DFT results

| formula | symmetry | theory | result |
|---|---|---|---|
| scheelite-type BaWO4 | I41/a | r2SCAN | optical dielectric constant calculated with r2SCAN 3.27 |
| C4H8N2S2 | C2/c | r²SCAN+D4 | magnetization M 0.00 μB/atom |
| calcite-type VBO3 | R-3c | r²SCAN+rVV10 | volumetric mass density 4.11 g/cm3; decomposition energy ΔE_d (compound minus competing phases) -16 meV atom⁻¹; E_coh per atom 6.64 eV atom⁻¹ |
| B4 Co2 V1 | Immm | r2SCAN | mean atomic volume 7.7 Å3/atom |